First-principles data

Formula  Case  Theory  Remark  In-plane stress along the cell's 5.26 Å edge (of the equally strained bulk crystal, positive if tensile) [GPa]  In-plane stress perpendicular to the cell's 5.26 Å edge (of the equally strained bulk crystal, positive if tensile) [GPa]  In-plane shear stress magnitude along the cell's 5.26 Å edge (of the equally strained bulk crystal) [GPa]
nonpolar o-phase (Pbcn) ZrO<sub>2</sub> (100) film with 6 layers of metal ions and vacuum on both sides  hkl for a 5.0 × 5.6 × 5.2 Å cell, ε<sub>biax</sub> = +1.5%, bare  r2SCAN+rVV10  not checked against measurements  1.99  0.28  0.00